Compound  Space group  System  Functional  Defect formation energy [eV]
Y4HfN4  #166  neutral N vacancy defect (Vac_N), N-rich  r²SCAN  4.2
yttrium oxytelluride  #139  neutral O vacancy defect (Vac_O), O-rich  r²SCAN  6.8